[r²SCAN+rVV10] B9ClO13 (C2): net magnetic moment = 0.0 μB per atom
[optB86b-vdW] BiNdOSe2 (P4/nmm) (remark: 4f moments left out): net magnetic moment = 0.0 μB per atom
[DFT-PBE] ScRhB4 (Cmmm): net magnetic moment = 0.0 μB per atom
[DFT (r2SCAN)] ZnMnSe2 (P-4m2): net magnetic moment = 0.0 μB per atom
[DFT (r2SCAN)] B4MnY (Cmmm): net magnetic moment = 0.0 μB per atom
[DFT (r2SCAN)] CeGePt (Pnma): net magnetic moment = 0.0 μB per atom
[r²SCAN+rVV10] BrClCs5Sb (R3m): net magnetic moment = 0.0 μB per atom
[r²SCAN+rVV10] CsTl2Bi3Te6 (P-3m1): net magnetic moment = 0.0 μB per atom
[DFT (r2SCAN)] GeNi2Y2 (Immm): net magnetic moment = 0.0 μB per atom
[DFT (r2SCAN)] Ag2ZnGeS4 (Pmn21): net magnetic moment = 0.0 μB per atom
[DFT (r2SCAN)] B4Re5V3 (Amm2): net magnetic moment = 0.0 μB per atom
[r²SCAN+rVV10] BaCl3O3Re (P31c): net magnetic moment = 0.0 μB per atom
[DFT (r2SCAN)] Ga6Sr5Zn4 (P-3m1): net magnetic moment = 0.0 μB per atom
[DFT (r2SCAN)] Rb2AgHgF6 (I4/mmm): net magnetic moment = 0.1 μB per atom
[r²SCAN+U] F6MnSn2 (Pnnm) (remark: the magnetic order is undecided): net magnetic moment = 0.0 μB per atom
[DFT (r2SCAN)] Ni3TeO6 (R3): net magnetic moment = 0.2 μB per atom